Q: What does SCAN give for Ta<sub>2</sub>ZrN<sub>3</sub> (space group P-6m2, #187)?
A: The near-Fermi-level density of states (DOS, window half-width ≈ 0.4 eV) is 0.345 states/eV per atom.

Q: What does DFT-LDA give for a neutral C vacancy in Sr2Y2CP2 (space group P-6m2) (28-atom cell)?
A: The near-Fermi-level density of states (DOS, window half-width ≈ 0.4 eV) is 0.400 states/eV per atom.

Q: What does MACE-MPA-0 (machine-learned potential) give for VCoSi (110) (space group F-43m, #216) (7.7 Å thick)?
A: The surface formation energy is 2.06 J m⁻².

Task: estimate the DFT (PBEsol) result for BaGa3Au2 (space group P-3m1) (remark: doubtful: the cell and its end members may not have kept one structure).
Answer: mixing enthalpy with respect to P6/mmm BaGa<sub>5</sub> and P6/mmm BaAu<sub>5</sub> -154.9 meV per atom

Task: estimate the DFT-LDA result for TiAl (space group P-6m2).
Answer: near-Fermi-level density of states (DOS, window half-width ≈ 0.2 eV) 1.313 states/eV per atom and Fermi-surface average of v<sub>F</sub> 2.842 10⁵ m/s

Q: What does DFT-LDA give for phosphorus substituting for sulfur (P<sub>S</sub>) in Al<sub>2</sub>CS (space group R3m, #160) (with 14.3% phosphorus)?
A: The near-Fermi-level density of states (DOS, window half-width ≈ 0.4 eV) is 0.175 states/eV per atom.

Task: estimate the DFT (PBE) result for oxygen substituting for nitrogen (O<sub>N</sub>) (next to 3 Al and 1 Sc) in ordered Sc<sub>0.5</sub>Al<sub>0.5</sub>N (space group P3m1, #156) (1 out of 18) (remark: doubtful).
Answer: M<sub>tot</sub> per cell 0.481 Bohr magnetons and maximum spin magnetic moment on a single atom 0.064 Bohr magnetons

Task: estimate the DFT (PBEsol) result for a (100)-cut slab of LaNi<sub>2</sub>Si<sub>2</sub> (film thickness ~8 Å, plane indexed on the ordered lattice).
Answer: a 4.076 Å, unit-cell parameter b 9.552 Å, avg. NN distance r<sub>NN</sub> 2.402 Å and vertical distance between the top and bottom atoms 6.205 Å